1. Si₃Ge₂Sn (I4̄m2), As_{Sn} defect, x_As = 11.1%: r2SCAN calculated occupied-unoccupied gap 0.000 eV
2. pyrite-type lead(IV) oxide: WC calculated occupied-unoccupied gap 0.000 eV